First-principles data

Task: estimate the HSE06-D3(BJ)//r2SCAN+rVV10 result for the reaction SiH2* → Si* + H2(g) (elimination from an adsorbed fragment; the group's H leaves with one of its own H atoms) bridging neighbouring atoms of two dimers in one row (Si and Si) on otherwise hydrogen-covered silicon (001)-(2×1) surface (cell cross-section 2.36 nm² parallel to the surface) (remark: not checked against measurements).
Answer: barrier height 2.00 eV and barrier for the back reaction of the adsorbed products 0.70 eV

Task: estimate the r2SCAN+rVV10 result for the etch step (*O)2SiF(OH) + HCl(g) → (*O)2SiClF + H2O(g) (HCl replacing OH) on OH-covered amorphous SiO2 (4.1 nm⁻²) (reactant-state bonds at one Si centre: r(Si–F) = 1.59 Å, r(Si–O) = 1.59/1.61/1.63 Å, cell area = 1.45 nm²) (remark: this method missed its lab check on barriers; one patch of a glass that a learned potential made; one site of one small amorphous model; the reference surface relaxed to a lower form; the surface is metastable, as it has a lower form).
Answer: E(TS) − E(adsorbed state) 0.75 eV, ΔE_TS (relative to the separated reactants) 0.41 eV, E_TS − E_products(ads) 0.65 eV and effective barrier including desorption, defined as the largest rise from any state to a later state 0.75 eV

Q: What does RPBE//r2SCAN+rVV10 give for the etch step CHF3(g) → CF2 (near the surface, with no covalent bond to it) + F (on 1 Sn) + H (on 1 O) (CHF3 breaking its C-F bond) on bare rutile SnO2(110) (1.29 nm² cell) (remark: not checked against measurements; sensitive to the slab's thickness)?
A: The E_act (adsorbed reactants → TS) is 0.67 eV, the ΔE_TS vs. isolated reactants is 0.75 eV and the ΔE‡_overall (maximum of E_j − E_i with state j after state i) is 0.75 eV.

Task: estimate the r2SCAN+rVV10 result for the reaction Si-Si + NH3 → Si-NH2 + H-Si of one molecule with one Si-Si bond in a-Si:H supercell of composition H12Si108 (hydrogen atomic fraction 10%) (representative site, bond length 2.37 Å, first shell of attacked Si: 4 Si, first shell of leaving Si: 4 Si at 90°, 96°, 116° to the bond) (remark: barely checked against measurements; a learned potential made the glass; other bonds change too; probably about 0.2 eV too low, to judge by coupled cluster on molecules; the highest of 2 saddles; includes the molecule's move from another atom, where it may react more easily).
Answer: transition-state energy above the molecule's lowest state beside the bond 0.80 eV